Computed values

According to PBEsol on HSE06 geometries, the C-C pair (Cᵢ–Cᵢ) in cubic C (Fd-3m, no. 227) (charge -1, spin 1/2, about C1 symmetry, nucleus: C with 4 C at 1.55 to 1.56 Å, 4.39 Å from the atom with the most spin) has an isotropic ¹³C hyperfine coupling a of 31.4 MHz, an axial ¹³C hyperfine coupling b (A∥ = a + 2b) of 1.41 MHz and a net spin on the atom (in its Voronoi cell) of 0.015 electrons.